## Ag1 Sc1 Se4 Zr1 in Imma, No. 74
r2SCAN and r2SCAN+rVV10 results
static dielectric constant: 26.6

## Rh1 S8 Sb3 in R3̄m, No. 166, 300 K
r2SCAN+rVV10 results
frequency below which heat is carried in 100 nm grains (50%): 60 cm-1
frequency below which heat is carried in 100 nm grains (90%): 137 cm-1

## S2 Sb1 in C2/m, No. 12
r2SCAN and r2SCAN+rVV10 results
electronic permittivity: 11.9
ionic permittivity: 115
refractive index: 3.46
birefringence: 0.836
reflectance below the gap: 0.304
electronic polarisability: 13.1 Å³ per formula unit

## K1 O3 Pd2 in R3̄m, No. 166, 300 K
r2SCAN meta-GGA results
median speed (heat carriers along the best direction): 2.3 km/s
median lifetime (heat carriers along the best direction): 10 ps

## Al2 P1 Sb1 in I4̄2d, No. 122
r2SCAN and r2SCAN+rVV10 results
electronic permittivity: 9.05
ionic permittivity: 1.83
refractive index: 3.01
birefringence: 0.003
reflectance below the gap: 0.251
electronic polarisability: 17.0 Å³ per formula unit

## Ca2Ta2O7 in C2/m
r2SCAN meta-GGA results
remark: without LO-TO splitting
highest zone-center phonon: 905 cm⁻¹

## O4 Sr1 Tm2 in Pnma, No. 62
r2SCAN meta-GGA results
strongest infrared line: 268 cm-1
strongest infrared line's intensity: 1784 km/mol
total infrared intensity: 5226 km/mol
highest polar longitudinal frequency: 630 cm-1

## RbZnVF6 in Imma
r2SCAN+U results
magnetic moment: 0.00 μB per atom